Calculated properties

When the Ru_{Ni} defect in B2 NiAl is calculated with r2SCAN (remark: not checked against measurements), the V_rel is 3.7 Å3, the dE_f/dε for biaxial strain in the (001) plane, tension positive is -29 meV/% and the strain coefficient of the formation energy for uniaxial stress along [100], tension positive is -9 meV/%.